DFT results

CrVO4-type vanadium(III) phosphate by DFT-HSE06 => theoretical minimum direct energy gap 3.20 eV
Cd1 Cu1 O3 Sc1 (space group R3m, rhombohedral) by r2SCAN+rVV10 => magnetization M 0.00 Bohr magnetons per atom